Calculated properties

1. Ca2AuNi2 [Immm]: PBEsol volume 18.8 Å³/atom
2. Li2CdZnSb2 [R3m]: r2SCAN volume 23.1 Å³/atom
3. PdTiBa2O6 [Fm-3m]: PBEsol volume 12.6 Å³/atom
4. TiTaNbRu3 [P4mm]: PBEsol volume 15.1 Å³/atom